Calculated properties

Crystal & Space group & Method & Calculated band gap [eV] \\
\hline
triclinic Ra$_{2}$P$_{2}$S$_{6}$ & P$\bar{1}$ & r²SCAN+rVV10 & 3.02 \\
monoclinic Al$_{2}$Ag$_{2}$SeS$_{3}$ & C2 & HSE06 & 2.90 \\
monoclinic Sb$_{3}$AsTe$_{6}$ & P2$_{1}$/m & HSE06 & 0.36 \\
LiLa2VO6 & R-3 & HSE06 & 3.25 \\
monoclinic K$_{16}$N$_{15}$ClO$_{16}$F$_{32}$ & Cm & r²SCANh & 3.25 \\
orthorhombic TiMgK$_{2}$O$_{4}$ & Pca2$_{1}$ & GW (G0W0 from r²SCAN) & 6.79 \\
triclinic Sn$_{5}$O$_{6}$ & P$\bar{1}$ & HSE06 & 2.30 \\
hexagonal Ni$_{2}$Fe$_{3}$Mn$_{3}$Ti$_{4}$ & P$\bar{6}$m2 & r2SCAN & 0.00 \\